crystal & symmetry & case & functional & result \\
\hline
orthorhombic Hf₃Zr₃N₈ & Pmmn, orthorhombic & temperature: 300 & r2SCAN meta-GGA & r2SCAN BTE lattice thermal conductivity along c at 300 K 5.88 W/m-K \\
monoclinic LiVO₃ & P2₁/c, monoclinic & temperature: 300 & r2SCAN meta-GGA & r2SCAN BTE lattice thermal conductivity along c at 300 K 1.20 W/m-K \\
rhombohedral In₆TeO₁₂ & R3̄, rhombohedral & temperature: 300 & r2SCAN meta-GGA & r2SCAN BTE lattice thermal conductivity along c at 300 K 6.12 W/m-K \\
tetragonal Li₂CuVSe₄ & P4̄2m, tetragonal & temperature: 300 & r2SCAN meta-GGA & r2SCAN BTE lattice thermal conductivity along c at 300 K 7.12 W/m-K \\
rhombohedral Mg₂BeN₂ & R3̄m, rhombohedral & temperature: 300, grain: 20 & r2SCAN meta-GGA & r2SCAN BTE lattice thermal conductivity along c at 300 K 34.14 W/m-K \\
orthorhombic Zn₂GaO₂N & Cmc2₁, orthorhombic & temperature: 300 & r2SCAN meta-GGA & r2SCAN BTE lattice thermal conductivity along c at 300 K 38.75 W/m-K \\
trigonal GeSi₉C₁₀ & P3m1, trigonal & temperature: 300 & r2SCAN meta-GGA & r2SCAN BTE lattice thermal conductivity along c at 300 K 121.98 W/m-K \\
orthorhombic BaHfTe₃ & Pnma, orthorhombic & temperature: 300 & r2SCAN+rVV10 & r2SCAN BTE lattice thermal conductivity along c at 300 K 0.92 W/m-K \\
tetragonal SrThAsP & I4₁md, tetragonal & temperature: 300, grain: 50 & r2SCAN+rVV10 & r2SCAN BTE lattice thermal conductivity along c at 300 K 5.05 W/m-K; lattice thermal conductivity relative to bulk for a grain size of 50 nm at 300 K (dispersion-corrected r2SCAN) 45 % \\
triclinic Cd₈SbAsP₂I₄ & P1, triclinic & temperature: 300 & r2SCAN+rVV10 & r2SCAN BTE lattice thermal conductivity along c at 300 K 0.44 W/m-K \\
Nowotny–Juza LiZnP & - & temperature: 300 & r2SCAN meta-GGA & r2SCAN BTE lattice thermal conductivity along c at 300 K 9.09 W/m-K; κL(isotopically pure)/κL(natural) − 1 (r2SCAN, 300 K) 2.3 % \\
rhombohedral Ca₂Pt₃O₈ & R3̄m, rhombohedral & temperature: 300 & r2SCAN meta-GGA & r2SCAN BTE lattice thermal conductivity along c at 300 K 16.05 W/m-K \\